DFT results

compound & space group & theory & cell volume per atom [Å³/atom] \\
\hline
NaCeSe4 & P4/nbm & r2SCAN+rVV10 & 25.1 \\
rubidium manganese protactinium sulfide RbMnPaS$_3$ & Cmcm & r2SCAN+rVV10 & 25.3 \\